1. LiSn2Cl5 [P1, no. 1], ε_biax = +3% in the (001) plane: HSE12 calculated energy band gap 3.4 eV
2. YNiAl4Ga2 [R-3m, no. 166]: PET-OMat-S (machine-learned potential) cell volume per atom 19 A^3/atom